First-principles data

bare Pd(111) slab, surface Pd atom (bonded to 9 Pd, and to S of the adsorbate; 0.1 Å above the adsorbate-free surface's top heavy atom; one of 2 alike) beside intact adsorbed EtSH, surface coverage 0.95 nm⁻² by r²SCAN+rVV10 -> shortest bond length Pd-Pd 2.71 Å, longest bond length Pd-Pd 2.89 Å, bond length Pd-S (to the adsorbate) 2.31 Å
amorphous multicomponent oxide with In, Ga and Zn cations in a mole ratio of 1:4:1, metal with a share of the trapped electrons at interstitial H (charge -1; with two electrons trapped on metals) by HSE06 on r²SCAN geometries (remark: such values missed their lab check, which had only other elements; a learned potential made the glass; some sites may ionize in a larger cell; some sites aren't minima in HSE06; most sites include a lasting rearrangement of the glass; most sites are probably less stable than at charge +1) -> size of the quadrupole coupling C_Q of ¹¹⁵In (mean over 33 sites where that is In) 323 MHz, size of the quadrupole coupling C_Q of ¹¹⁵In (lowest of 33 sites where that is In) 141 MHz, size of the quadrupole coupling C_Q of ¹¹⁵In (highest of 33 sites where that is In) 517 MHz, scatter (1σ) of the size of the quadrupole coupling C_Q of ¹¹⁵In (over 33 sites where that is In) 85 MHz, size of the quadrupole coupling C_Q of ¹¹⁵In (mean over the 9 sites where it's bonded to 3 O) 377 MHz, size of the quadrupole coupling C_Q of ¹¹⁵In (mean over the 16 sites where it's bonded to 4 O) 320 MHz
8-formula-unit perovskite BaZrO3 cell containing 2 Y in place of Ba and 1 vacant Ba site, lowest-energy configuration found, zero stress, Pmm2, pseudocubic axes a ≤ b ≤ c, single domain at 0 K, clamped strain by r²SCAN+rVV10 with PBEsol's Born charges and ε∞ (remark: not checked against measurements; the cell is polar, so this may be a frozen ferroelectric's response) -> permittivity between fields of ±1 MV/cm (along c) 32.8, polarization induced by 1 MV/cm (along c) 2.82 μC/cm², energy density stored at 1 MV/cm (along c) 1.41 J/cm³
reaction Ru(CH2CHCH2)2(cod)(g) + 3 HCHO(g) → Ru(s) + 7 C2H2(g) + 3 CO(g) + 7 H2(g), cod: 1,5-cyclooctadiene by CCSD(T) with measured sublimation enthalpies -> reaction enthalpy at 298 K 14.52 eV
polar o-HfO2 with 3.12% of the cations replaced by Sr and 1.56% of the O sites left vacant as compensation, Hf31SrO63 SQS (one configuration), (001) film strained biaxially by +2%, collective polarization reversal with role reversal of polar and spacer layers by DFT (r2SCAN) (remark: not checked against measurements) -> switching barrier 14.0 meV per formula unit, energy of the reversed state relative to the start, with the dopants left in place 11.4 meV per formula unit, spontaneous polarization (half the charge switched along c) 39.3 μC/cm²
stibnite antimony trisulfide, Pd_Sb center, 4c Wyckoff site, 5 S neighbors, mean distance 2.70 Å by DD-RSH-CAM (remark: a further charge may be stable) -> highest stable charge 1 e, lowest stable charge -3 e
dissociation of adsorbed MoO2Cl2 into adsorbed MoO2Cl and Cl on CO-precovered Mo(321) (7.2 CO per nm²), periodic surface cell of 1.11 square nanometres by optB88-vdW//rev-vdW-DF2 (remark: the same calculation in rev-vdW-DF2 missed its lab check on clean surfaces' barriers; the barrier may be too high, as the path starts above the reactants' lowest state; the surface itself rearranges; the layer rearranges into a higher form than its reference, and a lower one may exist) -> energy of the transition state relative to the gas-phase reactant -3.82 eV
gas-phase oxidative addition Rh(C2H4)Cp + HF → RhH(C2H4)CpF by transition-state theory with Eckart tunneling on CCSD(T)//ωB97X-D3(BJ) (remark: the same calculation in ωB97M-V missed its lab check on rates; may be far slower at low pressure; its basis overbinds saddles with such heavy atoms, so the barrier is probably too low) -> log10 of the rate constant in cm³ molecule⁻¹ s⁻¹ (100 °C, high-pressure limit) -16.5, log10 of the rate constant in cm³ molecule⁻¹ s⁻¹ (200 °C, high-pressure limit) -15.8, log10 of the rate constant in cm³ molecule⁻¹ s⁻¹ (300 °C, high-pressure limit) -15.3, log10 of the rate constant in cm³ molecule⁻¹ s⁻¹ (400 °C, high-pressure limit) -14.9
wurtzite zinc oxide, Cu_Zn–Al_Zn pair, charge +1, spin 1/2, about Cs symmetry, nucleus: Zn with 4 O at 1.97 to 1.99 Å, 3.18 Å from the atom with the most spin, mean of 2 alike by hybrid DFT (HSE06) (remark: the isotropic part lacks core polarization) -> principal ⁶⁷Zn hyperfine value (smallest in size) -1.35 MHz, principal ⁶⁷Zn hyperfine value (middle in size) -1.53 MHz, principal ⁶⁷Zn hyperfine value (largest in size) -2.00 MHz
aluminum arsenide in F-43m, substitutional Si on the Al site at the As-core 90° Shockley partial, Burgers vector 1/6⟨112⟩, line along ⟨110⟩, glide plane (111), core structure: glide set, with the double-period reconstruction, one defect per 16.1 Å of line by DFT (r2SCAN) (remark: not checked against measurements; includes the potential of a charged line, which depends on the cell) -> transition level above the bulk valence band (-1/-3, at the core) 0.81 eV
the reaction SiH2I2* → SiHI2* + H* on Co/Si-terminated CoSi(100) precovered with 1.3 iPr-amd per nm², 1.56 nm² cell, iPr-amd: N,N'-diisopropylacetamidinate by harmonic transition-state theory on optB88-vdW//rev-vdW-DF2 (remark: the same calculation in rev-vdW-DF2 missed its lab check on clean surfaces' barriers) -> log10 of the forward rate constant in s⁻¹ (200 °C) 11.3, log10 of the forward rate constant in s⁻¹ (300 °C) 11.6, log10 of the forward rate constant in s⁻¹ (400 °C) 11.9, log10 of the reaction probability per collision from the gas (300 °C, if the layer doesn't block it) 0.0
Si0.5Ge0.5(100)-(2×1), with one H on each dimer atom, etch step (*Si)GeH3 + *Ge-H → *Si + *Ge + GeH4(g) (GeH4 leaving, with a neighbour's H; once the site has reacted with 2 H2), at the Ge that starts bonded to H at 1.53, H at 1.53, H at 1.54 and Si at 2.40 Å, whose 2.40 Å bond breaks, 1.22 nm² cell by r²SCAN+rVV10 (remark: this method missed its lab check on desorption; may include the relief of strain in an etched pit; one random arrangement of the alloy) -> reaction energy (to the separated products) 1.45 eV, desorption energy of the gaseous product 0.26 eV
α-Al2O3 in R-3c, Ga on Al's site next to a vacancy of O, net spin 1 μB at charge +1 and 0 μB at charge 0 by hybrid DFT (HSE06) (remark: one charge is never the lowest (negative U); such energies were too low in their lab check) -> vertical emission energy if radiative (electron capture at charge +1) 3.06 eV, vertical photoionization energy (electron release from charge 0) 6.69 eV, vertical emission energy if radiative (hole capture at charge 0) 1.43 eV, vertical photoionization energy (hole release from charge +1) 5.05 eV
diamond:B (Fd-3m host, 3.12% B occupancy of the C sites, 5.5×10²¹ dopants per cm³), regularly spaced neutral dopants, constrained to the pristine r2SCAN cell by DFT (r2SCAN) (remark: not checked against measurements) -> calculated change in the band gap from the dopants' lattice strain alone -0.022 eV
polar Pca2_1 ZrO2(111) slab between the (0001) faces of two ruthenium electrodes shorted together, 6 cation planes thick, hcp Ru strained to fit the film, abrupt single-domain model, polarization counted from cubic fluorite, with 1/2 O removed for each outermost cation at its top interface, at the top electrode by LDA on r²SCAN+rVV10 geometries (remark: the same calculation in r2SCAN+rVV10 missed its lab check; includes any change in the interface's bonding) -> change in the electron barrier on polarization switching (pointing away from the electrode minus toward it) 0.00 eV
hafnium oxide in Pca2_1, O_i–Zr_Hf pair, charge -1, spin 1/2, about C1 symmetry, nucleus: Hf with 8 O at 2.06 to 2.48 Å, 2.1 Å from the atom with the most spin by hybrid DFT (HSE06) (remark: this charge is never the stable one; the electron may be partly the host's own; the isotropic part lacks core polarization) -> principal ¹⁷⁷Hf hyperfine value (smallest in size) -23.4 MHz, principal ¹⁷⁷Hf hyperfine value (middle in size) -25.6 MHz, principal ¹⁷⁷Hf hyperfine value (largest in size) -26.7 MHz
SiO2(101) (α-cristobalite, 4.9 single silanols/nm²), band of the O-H stretch of hydrogen-bonded OH bonded to Al and Si (one mode per cell) at the reacting site after the step O-SiMe3* + AlMe3 → O-AlMe2* + SiMe4 (earlier: SiMe3(NMe2) binds at O-H and loses NMe2 as HNMe2), slab model with a cell area of 1.6 nm² by DFT-PBEsol (remark: not checked against measurements; the product may have lower forms) -> infrared intensity (per cell, field normal to the surface) 1.1 km/mol
Si at the Ru(0001)/TiN(001) coincidence interface, substitution at the most compressed Ru site, coverage one solute per 1.01 nm², 16 and 11 surface cells matched, relative rotation 4.3°, TiN strained 3.1% and -0.2% by DFT (r2SCAN) (remark: not checked against measurements; an idealized interface, with no sites tried inside the TiN) -> segregation energy from a substitutional site in bulk Ru (negative if bound) -0.59 eV
amorphous multicomponent oxide with In, Ga and Zn cations in a mole ratio of 2:1:3, In atom (bonded to 5 O; 2.97 Å from the defect) at an O vacancy (charge 0; the missing O was bonded to 2 In and 1 Zn; nearest metals In at 2.0 Å, Zn at 2.3 Å, In at 2.6 Å, Zn at 2.6 Å and In at 3.0 Å) by LAK on r²SCAN geometries (remark: such values missed their lab check, which had only other elements; a learned potential made the glass; it may ionize in a larger cell) -> quadrupole coupling C_Q of ¹¹⁵In -139 MHz
tantalum carbide in Fm-3m, Ar hopping between interstitial positions, at the energy minimum Ar displaces one C atom and sits on its lattice site by PBEsol + harmonic transition-state theory on rescaled r²SCAN geometries and vibrations (remark: not checked against measurements; the small cell strains the interstitial, raising its energy; the small cell strains the saddle, raising its energy; a lower path may have been missed; most of the impurity would be trapped at vacancies, so a measured diffusivity would be lower) -> log10 of the diffusivity in m²/s (100 °C) -53.6, log10 of the diffusivity in m²/s (400 °C) -33.2, log10 of the diffusivity in m²/s (800 °C) -23.7, activation energy of diffusion (Arrhenius slope at 400 °C) 3.39 eV, log10 of the diffusion prefactor D0 in m²/s (400 °C) -7.8
aqueous In-P scission with HF as the etching species (In(OH)2(H2O)-PH2 cluster for InP), 4 additional explicit water molecules, 1 M etchant, pathway in which the metal first binds the incoming group by r²SCAN-D4/SMD//B3LYP-D4 (remark: this method missed its lab check; the metal has fewer neighbors than in many solids, so may react far more easily than its film; the metal may hold too few waters; ωB97M-V's barriers on metals are below measured ones) -> Gibbs energy barrier at 25 °C (largest rise from the reactants or any minimum reached first, even off the path) 71.1 kJ/mol, log10 of the Eyring rate per bond in s⁻¹ (25 °C, 1 mol/L of etchant) 0.3
bulk Ge (Fd-3m) containing Be_Ge defects at a site fraction of 0.781% (3.4×10²⁰ cm⁻³), neutral dopants arranged periodically, fixed undoped r2SCAN cell, without spin-orbit interaction, Ec evaluated at L by DFT (r2SCAN) (remark: not checked against measurements) -> Fermi level below the valence band edge (undoped host with as many holes in rigid bands) 0.328 eV, density of states at the Fermi level (undoped host with as many holes in rigid bands) 3.4e+21 per eV per cm³
zinc-blende gallium phosphide in F-43m, Pd_Ga center, charge -3, atom: Ga with 4 P at 2.30 to 2.38 Å, 3.8 Å from the defect by DFT (r2SCAN) -> Bader charge of Ga (ground state) 0.77 e, change in the Bader charge of Ga (from the perfect crystal) -0.03 e
H2F3⁻-induced splitting of the Si–N bond of the water-solvated silicon nitride cluster Si(NH2)F2-NHSiH3, associative attack at 1 molar etchant, with 3 more water molecules included explicitly by PBE0-D3(BJ)/SMD//B3LYP-D4 (remark: this method missed its lab check) -> Gibbs energy of the third intermediate relative to the separated reactants (adduct, 25 °C) -24.2 kJ/mol, Gibbs energy of the fourth transition state relative to the separated reactants (3 H transfers, 25 °C) -15.5 kJ/mol, Gibbs energy of the fourth intermediate relative to the separated reactants (adduct, 25 °C) -63.2 kJ/mol, Gibbs energy of the fifth transition state relative to the separated reactants (Si-N breaks, 25 °C) -39.6 kJ/mol, Gibbs energy of the product complex relative to the separated reactants (25 °C) -84.1 kJ/mol